Calculated properties

According to r²SCAN+U, BiCu2O4 (Fddd) has a magnitude of CQ(Cu) of 64.5 MHz, a highest-frequency Cu NQR line of 32.3 MHz, a principal component of the electric field gradient at the oxygen site of -6.06 ×10²¹ V/m², an asymmetry parameter of the electric field gradient at O of 0.88, a magnitude of CQ(O) of 3.75 MHz and a highest-frequency O NQR line of 1.01 MHz.